DFT results

Ar hopping between interstitial positions in N1 Zr1 [Fm-3m, No. 225] (resting state: Ar_N + kicked-out N) was studied in r²SCAN + harmonic transition-state theory (remark: not checked against measurements; the small cell strains the interstitial, raising its energy; the small cell strains the saddle, raising its energy; one saddle of the network is mostly a move of host atoms, with an assumed prefactor; most of the impurity would be trapped at vacancies, so a measured diffusivity would be lower), where its log10 diffusivity (m²/s, T = 100 °C) equals -30.4, its log10 diffusivity (m²/s, T = 400 °C) equals -20.0, its log10 diffusivity (m²/s, T = 800 °C) equals -15.2, its apparent activation energy of the diffusion coefficient at 400 °C equals 1.72 eV and its base-10 logarithm of the Arrhenius prefactor for diffusion in m²/s at 400 °C equals -7.1.
Within PBEsol + harmonic transition-state theory on rescaled r²SCAN geometries and vibrations, an excess carbon atom in a-W2C (ensemble average over cells, tunneling effects ignored) (remark: not checked against measurements; an unconverged hop may be higher; mostly host atoms move at a saddle, so the prefactor is poor; exchange with the host's own atoms wasn't searched, and may be easier; for H in metallic glasses such barriers are mostly above the measured ones; a learned potential made the glass; may be off by several orders of magnitude) is found to have a base-10 logarithm of the diffusivity in m²/s at 25 °C of -48.5, a base-10 logarithm of the diffusivity in m²/s at 100 °C of -40.0 and a base-10 logarithm of the diffusivity in m²/s at 400 °C of -25.0.
Within RPBE + harmonic transition-state theory on rescaled r²SCAN geometries and vibrations, C hopping between interstitial positions in B2 Hf1 [P6/mmm, No. 191] (along the fastest diffusion direction, in the (001) plane) (remark: not checked against measurements; most of the impurity would be trapped at vacancies, so a measured diffusivity would be lower) is found to have a log10 diffusivity (m²/s, T = 100 °C) of -23.5, a log10 diffusivity (m²/s, T = 400 °C) of -15.8, a log10 diffusivity (m²/s, T = 800 °C) of -12.3, an apparent activation energy of the diffusion coefficient at 400 °C of 1.27 eV and a base-10 logarithm of the Arrhenius prefactor for diffusion in m²/s at 400 °C of -6.3.
P hopping between interstitial positions in Al1 Rh1 [Pm-3m, No. 221] was studied in r²SCAN + harmonic transition-state theory (remark: not checked against measurements; the small cell strains the interstitial, raising its energy; the small cell strains the saddle, raising its energy; most of the impurity would be trapped at vacancies, so a measured diffusivity would be lower), where its log10 diffusivity (m²/s, T = 100 °C) equals -14.8, its log10 diffusivity (m²/s, T = 400 °C) equals -11.3, its log10 diffusivity (m²/s, T = 800 °C) equals -9.6, its apparent activation energy of the diffusion coefficient at 400 °C equals 0.59 eV and its base-10 logarithm of the Arrhenius prefactor for diffusion in m²/s at 400 °C equals -6.9.
Within PBEsol + harmonic transition-state theory on rescaled r²SCAN geometries and vibrations, an excess oxygen atom in a-Ni50Zr50 (ensemble average over cells, tunneling effects ignored) (remark: not checked against measurements; a site's energy may be too low, if the glass itself settled; a most stable site has a host atom moved to another place, and a lower one may have been missed; for H in metallic glasses such barriers are mostly above the measured ones; a learned potential made the glass; may be off by several orders of magnitude) is found to have a base-10 logarithm of the diffusivity in m²/s at 25 °C of -35.1, a base-10 logarithm of the diffusivity in m²/s at 100 °C of -29.4 and a base-10 logarithm of the diffusivity in m²/s at 400 °C of -19.2.
B hopping between interstitial positions in Ir1 O2 [P42/mnm, No. 136] (direction of minimum diffusivity, lying in the (001) plane) was studied in r²SCAN+rVV10 + harmonic transition-state theory on rescaled r²SCAN geometries and vibrations (remark: not checked against measurements; most of the impurity would be trapped at vacancies, so a measured diffusivity would be lower), where its log10 diffusivity (m²/s, T = 100 °C) equals -46.5, its log10 diffusivity (m²/s, T = 400 °C) equals -28.4, its log10 diffusivity (m²/s, T = 800 °C) equals -20.0, its apparent activation energy of the diffusion coefficient at 400 °C equals 3.00 eV and its base-10 logarithm of the Arrhenius prefactor for diffusion in m²/s at 400 °C equals -5.9.
Within r²SCAN + harmonic transition-state theory, Ar hopping between interstitial positions in Pt [Fm-3m, No. 225] (resting state: Ar_Pt + kicked-out Pt) (remark: not checked against measurements; run without spin, though r2SCAN would give the crystal moments; the small cell strains the interstitial, raising its energy; the small cell strains the saddle, raising its energy; the barrier differs much at the rougher settings that chose the path; most of the impurity would be trapped at vacancies, so a measured diffusivity would be lower; reaching this path from the most stable site may cost more) is found to have a log10 diffusivity (m²/s, T = 100 °C) of -18.9, a log10 diffusivity (m²/s, T = 400 °C) of -13.8, a log10 diffusivity (m²/s, T = 800 °C) of -11.4, an apparent activation energy of the diffusion coefficient at 400 °C of 0.85 eV and a base-10 logarithm of the Arrhenius prefactor for diffusion in m²/s at 400 °C of -7.5.
F hopping between interstitial positions in C1 N1 Ti2 [I41/amd, No. 141] (F on the N site with that N atom displaced, slowest direction, in the (001) plane) was studied in r²SCAN + harmonic transition-state theory (remark: not checked against measurements; the lowest interstitial has a host atom off its site, which may take a high barrier to reach; in the undisturbed crystal it would dissolve less, bind to vacancies much more strongly and perhaps move faster; most of the impurity would be trapped at vacancies, so a measured diffusivity would be lower; reaching this path from the most stable site may cost more), where its log10 diffusivity (m²/s, T = 100 °C) equals -36.0, its log10 diffusivity (m²/s, T = 400 °C) equals -23.3, its log10 diffusivity (m²/s, T = 800 °C) equals -17.5, its apparent activation energy of the diffusion coefficient at 400 °C equals 2.10 eV and its base-10 logarithm of the Arrhenius prefactor for diffusion in m²/s at 400 °C equals -7.6.
He hopping between interstitial positions in Al3 Ni2 [P-3m1, No. 164] (along the fastest diffusion direction, in the (001) plane) was studied in RPBE + harmonic transition-state theory on rescaled r²SCAN geometries and vibrations (remark: not checked against measurements), where its log10 diffusivity (m²/s, T = 100 °C) equals -35.2, its log10 diffusivity (m²/s, T = 400 °C) equals -21.8, its log10 diffusivity (m²/s, T = 800 °C) equals -15.5, its apparent activation energy of the diffusion coefficient at 400 °C equals 2.24 eV and its base-10 logarithm of the Arrhenius prefactor for diffusion in m²/s at 400 °C equals -5.0.
Within RPBE + harmonic transition-state theory on rescaled r²SCAN geometries and vibrations, H migration by the interstitial mechanism in WSi2 [I4/mmm] (no tunneling, in the slowest direction, along [001]) (remark: not checked against measurements) is found to have a log10 diffusivity (m²/s, T = 100 °C) of -15.0, a log10 diffusivity (m²/s, T = 400 °C) of -10.7, a log10 diffusivity (m²/s, T = 800 °C) of -8.7, an apparent activation energy of the diffusion coefficient at 400 °C of 0.71 eV and a base-10 logarithm of the Arrhenius prefactor for diffusion in m²/s at 400 °C of -5.3.
He hopping between interstitial positions in N1 Ta2 [P-31m, No. 162] (along the fastest diffusion direction, in the (001) plane) was studied in r²SCAN + harmonic transition-state theory (remark: not checked against measurements; most of the impurity would be trapped at vacancies, so a measured diffusivity would be lower; reaching this path from the most stable site may cost more), where its log10 diffusivity (m²/s, T = 100 °C) equals -10.2, its log10 diffusivity (m²/s, T = 400 °C) equals -8.5, its log10 diffusivity (m²/s, T = 800 °C) equals -7.9, its apparent activation energy of the diffusion coefficient at 400 °C equals 0.25 eV and its base-10 logarithm of the Arrhenius prefactor for diffusion in m²/s at 400 °C equals -6.7.
He migration by the interstitial mechanism in Mo3Si [Pm-3n] was studied in r²SCAN+rVV10 + harmonic transition-state theory on rescaled r²SCAN geometries and vibrations (remark: not checked against measurements; most of the impurity would be trapped at vacancies, so a measured diffusivity would be lower), where its log10 diffusivity (m²/s, T = 100 °C) equals -10.2, its log10 diffusivity (m²/s, T = 400 °C) equals -8.6, its log10 diffusivity (m²/s, T = 800 °C) equals -7.9, its apparent activation energy of the diffusion coefficient at 400 °C equals 0.26 eV and its base-10 logarithm of the Arrhenius prefactor for diffusion in m²/s at 400 °C equals -6.6.